Calculated properties

MnAlF₅ (Cmcm), substitutional Fe on the Mn site, 1 out of 6 / r2SCAN+rVV10 (remark: doubtful: it includes the strain energy of another functional's geometry) / substitutional energy 1.67 eV
Fr₂RbScF₆ (Fm3̄m), substitutional Ti on the Sc site, 1 out of 4 / DFT (PBEsol) / substitutional energy 2.67 eV
V3S4 (P63/m), N substituting for S (4-fold site), 1 in 16 / MACE-MPA-0 (machine-learned potential) / substitutional energy 0.68 eV
Y₂Ir₄NiGa₃ (C222), substitutional Zn on the Ga site (4-fold site), 1 out of 9 / hybrid DFT (HSE06) (remark: doubtful: it includes the strain energy of another functional's geometry) / substitutional energy 0.93 eV
Mg₂ScNi₉ (R3̄m), substitutional Cd on the Mg site, 1 out of 6 / MACE-MPA-0 (machine-learned potential) / substitutional energy 0.62 eV
Sc₄As₃S (Cmmm), substitutional Lu on the Sc site (next to 4 As and 2 S), 1 out of 16 / SevenNet-0 (machine-learned potential) / substitutional energy -0.14 eV
ordered Sn₀.₁Si₀.₉ (I4̄), substitutional Al on the Sn site, 1 out of 4 / DFT (PBEsol) (remark: doubtful) / substitutional energy 0.41 eV
CaCrNiAs2 (I-4m2), Cu substituting for Cr, 1 in 5 / BEEF-vdW (remark: doubtful: it includes the strain energy of another functional's geometry) / substitutional energy 0.35 eV
Cu3Au-type PtNi₃, substitutional Al on the Ni site, 1 out of 24 / PET-OMat-S (machine-learned potential) / substitutional energy -1.86 eV
SrAu₂Ga (P6₃/mmc), substitutional Ag on the Au site, 1 out of 16 / DFT (r2SCAN) / substitutional energy 0.61 eV
TiNi₇ (Fm3̄m), substitutional Mn on the Ti site, 1 out of 4 / DFT (PBEsol) / substitutional energy 1.35 eV
Sn6GeSi5 (Pm), Al substituting for Si (site 3 of 5), 1 in 10 / DFT-LDA (remark: doubtful: it includes the strain energy of another functional's geometry) / substitutional energy 0.06 eV
La₂Pd₂Pb (P4/mbm), substitutional Ni on the Pd site, 1 out of 12 / PET-OMat-S (machine-learned potential) / substitutional energy 1.02 eV
Cu₁₀Sn₃ (P6₃/m), substitutional Bi on the Sn site, 1 out of 6 / r2SCAN+SOC (remark: doubtful: it includes the strain energy of another functional's geometry) / substitutional energy 1.25 eV
HfGa7 (Fm-3m), Sn substituting for Ga (next to 12 Ga), 1 in 28 / DFT (r2SCAN) / substitutional energy 0.61 eV
LaCuIrGe₂ (I4̄m2), substitutional Rh on the Ir site, 1 out of 5 / DFT (PBEsol) / substitutional energy -0.40 eV
YRhAl₄Ge₂ (R3̄m), substitutional Ni on the Rh site, 1 out of 4 / MACE-MPA-0 (machine-learned potential) / substitutional energy 0.76 eV
Pt9AlSn2 (P4/mmm), Ni substituting for Pt (site 3 of 4), 1 in 36 / DFT (PBEsol) / substitutional energy 0.20 eV
Ba4Ru3O10 (Cmce), P substituting for O (site 1 of 4), 1 in 20 / MACE-MPA-0 (machine-learned potential) / substitutional energy 3.20 eV
TiMo₃Te₈ (Pmm2), substitutional Bi on the Te site (site 3 of 4), 1 out of 16 / PET-MAD-S 1.6 (machine-learned potential) (remark: doubtful: it includes the strain energy of another functional's geometry) / substitutional energy 1.35 eV
PdCoO₂ delafossite, substitutional B on the Co site, 1 out of 7 / r2SCAN+rVV10 / substitutional energy -0.42 eV
WMoS₂Te₂ (R3m), substitutional N on the S site (next to 3 Mo), 1 out of 8 / rVV10 (remark: doubtful) / substitutional energy 1.74 eV
Cd₃Zn₂S₃Te₂ (Cm), substitutional Hg on the Cd site (site 3 of 3), 1 out of 9 / DFT-LDA (remark: doubtful: it includes the strain energy of another functional's geometry) / substitutional energy 0.67 eV
thortveitite-type calcium pyroarsenate, substitutional P on the As site, 1 out of 6 / hybrid DFT (HSE06) (remark: doubtful: two programs disagree under PBEsol) / substitutional energy -3.84 eV
wolframite-type InVO4 (P2/c), Sb substituting for In, 1 in 4 / TM (remark: doubtful: it includes the strain energy of another functional's geometry) / substitutional energy 1.05 eV
tetragonal silicon disulfide, substitutional Mn on the Si site, 1 out of 8 / BLYP (remark: doubtful: it includes the strain energy of another functional's geometry) / substitutional energy 1.12 eV
Y₂NiGe₃ (P6/mmm), substitutional Pt on the Ni site, 1 out of 4 / DFT (r2SCAN) / substitutional energy -0.79 eV
Mg₃RuPd₂Sn₃ (P6̄2m), substitutional Bi on the Sn site, 1 out of 9 / hybrid DFT (HSE06) / substitutional energy 0.41 eV
Ag₂CuPS₄ (I4̄), substitutional As on the P site, 1 out of 4 / DFT (PBEsol) / substitutional energy 0.84 eV
Ga₃AlPSb₃ (Amm2), substitutional Se on the Sb site (next to 4 Ga), 1 out of 12 / r2SCAN+SOC (remark: doubtful) / substitutional energy -0.20 eV
TiAgZnIn (P4mm), Sn substituting for In, 1 in 8 / DFT (r2SCAN) / substitutional energy 0.19 eV
InGa3Se2S2 (P-3m1), Al substituting for Ga (next to 1 Ga and 3 Se), 1 in 18 / MS-PBEl (remark: doubtful: it includes the strain energy of another functional's geometry) / substitutional energy -0.45 eV